compound; symmetry; system; observed; theory; calculated maximum bandgap in the neighbourhood of the Fermi energy [eV]; calculated gap between the highest occupied and lowest unoccupied levels [eV]
pyrite-type SnO2; Pa-3; Si_O defect, 1 in every 16 substituted; undoped SnO2 (tetragonal, P42/mnm): band gap = 3.6 eV; DFT-PBEsol; 0.871; 0.023